Calculated properties

DFT-PBE run on AgNSn (P63mc, No. 186) finished: a = 3.306 angstrom, c lattice constant = 10.73 angstrom, calculated density = 7.865 g/cm3, ⟨dNN⟩ = 2.374 angstrom
DFT-PBE run on Zn4SSe2Te (P3m1), +2.4% biaxial strain in the (0001) plane finished: hole eff. mass (directional harmonic avg.) = 0.252 mₑ
DFT-PBE run on tin dioxide (SnO2) (Fd-3m, No. 227) finished: calculated band-gap energy = 1.15 eV; vs measured: SnO2 (P42/mnm): band gap = 3.7 eV (n-type)
PET-MAD-S 1.6 (machine-learned potential) run on magnesite (magnesium carbonate) (R-3c, No. 167), ε_biax = +2% in the (0001) plane finished: total energy per atom referenced to zero strain = 6.415 meV atom⁻¹, mean in-plane stress σ∥ (positive = tensile) = 5.374 GPa
PET-OMat-S (machine-learned potential) run on AuSb2Sn2 (C222, No. 21) finished: heat of formation = 0.02 eV atom⁻¹
DFT-PBEsol run on O10Ta3V (Pm, No. 6), at a pressure of 2.5 GPa finished: a = 3.863 angstrom, lattice constant b = 3.774 angstrom, c lattice constant = 12.66 angstrom, calculated density = 6.779 g/cm3, ⟨dNN⟩ = 1.856 angstrom, minimum distance from V to its nearest neighbors = 1.606 angstrom
rev-vdW-DF2 run on GaGe2SbTe5 (P3m1, No. 156), at a pressure of 2 GPa finished: volume per atom = 27.1 A^3/atom
PBEsol+D3(BJ)-ATM run on zirconium germanate (ZrGeO4) (I-4m2, No. 119), ε_biax = +4.5% in the (110) plane finished: total energy per atom referenced to zero strain = 32.94 meV atom⁻¹, mean in-plane stress σ∥ (positive = tensile) = 9.380 GPa
PET-OMAD-S (machine-learned potential) run on In2N5Sc2Y (I4/mmm, No. 139) finished: ΔE relative to the I4mm configuration = -9.972 meV atom⁻¹
PET-OMAD-S (machine-learned potential) run on BaSrZr2O6 (P4/mmm), +2% biaxial strain in the (001) plane finished: total energy per atom referenced to zero strain = 11.88 meV atom⁻¹, mean in-plane stress σ∥ (positive = tensile) = 6.354 GPa
optB88-vdW run on NbReSe8Ta2 (P3m1, No. 156) finished: volume per atom = 22.6 A^3/atom
DFT-PBEsol run on ordered In1.5Ga0.5O3 (R3, No. 146) (remark: doubtful: it includes the strain energy of another functional's geometry) finished: heat of formation = -1.68 eV atom⁻¹